| crystal | symmetry | theory | enthalpy of formation [eV atom⁻¹] |
|---|---|---|---|
| Na$_2$TaNbO$_6$ | No. 146 | MACE-MPA-0+D3(BJ) (machine-learned potential) | -2.72 |